{"compound": "SrCa₂", "space_group": "Immm", "method": "r2SCAN meta-GGA", "magnitude of CQ(Ca) [MHz]": 0.111, "position of the highest-frequency peak in the calcium NQR spectrum [MHz]": 0.023}